First-principles data

At the LDA (VWN) level, CsRbCa2Sb2 [P4mm] (in the unit cell of CsRbCa2Bi2) shows a calculated band gap of 1.18 eV.
At the LDA (VWN) level, LaPbBi2 [P4/mmm] shows a calculated band gap of 0.00 eV.
At the HSE06 level, Cu6V2S4TeSe3 [Cm] (+0.5% (001) biaxial strain) shows a calculated band gap of 1.64 eV.
At the optB88-vdW level, Ge3Sn [Fm-3m] shows a calculated band gap of 0.00 eV.
At the r2SCAN level, Cd2Mg4Se3S3 [P1] shows a calculated band gap of 2.64 eV.
According to PBEsol, Sc3Te4 [C2/m] has a calculated band gap of 0.00 eV.
According to HSE06, Bi2FeAlO6 [P4/mmm] (remark: doubtful) has a calculated band gap of 1.34 eV.
At the LDA level, Ti2SnSSe5 [Cm] shows a calculated band gap of 0.00 eV.
At the N12 level, chromium diarsenide [Pnn2] (at a pressure of 5 GPa) shows a calculated band gap of 0.00 eV.
According to vdW-DF-C09, hafnium [R-3m] has a calculated band gap of 0.00 eV. In experiments on Hf (phase not stated), the band gap is 0 eV (a metal, no gap).
At the HSE06+D3(BJ) level, C10H6N4O4 [Fmmm] (at a pressure of 1 GPa) shows a calculated band gap of 3.03 eV.
At the r2SCAN level, SmAgAuGa2 [P4/nmm] shows a calculated band gap of 0.00 eV.
According to AM05, AlGaTe2 [P4/nmm] (-1.5% biaxial strain in the (001) plane, other dimensions held) has a calculated band gap of 0.00 eV.
According to HSE06, MgCdSnPbS4 [I-4] has a calculated band gap of 1.49 eV.
At the HSE06 level, zirconium monotelluride [P63mc] (remark: doubtful: the gap is so narrow that the bands may be crossed or inverted) shows a calculated band gap of 0.12 eV.
At the HSE06 level, Cu2ZnGeTe3Se [Cm] (Cm site ordering, fraction of unlike pairs = 50%) shows a calculated band gap of 0.40 eV.
At the r2SCANh level, alpha-mercury sulfide ((11-20) plane strained biaxially by +1.5%, remaining dimensions unchanged) shows a calculated band gap of 2.60 eV. In the lab, unstrained HgS (P3121) shows a band gap of 2.0 eV (red form).
At the HSE06 level, lutetium arsenate [P21/c] shows a calculated band gap of 4.18 eV.
According to HSE06+D3(BJ), C20H8N2S4 [P21] has a calculated band gap of 2.52 eV.
According to SCAN+rVV10, Sc3Ga2N5 [I-4m2] ((001) plane strained biaxially by -3.6%, remaining dimensions unchanged) has a calculated band gap of 2.22 eV.
At the r2SCAN level, MnCuCoAl [F-43m] shows a calculated band gap of 0.00 eV.
According to optB88-vdW, Fr3YLu2S6 [C2/m] (at a pressure of 2 GPa) has a calculated band gap of 1.96 eV.
According to HSE06, double perovskite Sc2MnNiO6 has a calculated band gap of 3.04 eV.
At the HSE06 level, Cs4Ca4AsPSb2 [Aem2] (at 1.5 GPa) shows a calculated band gap of 2.37 eV.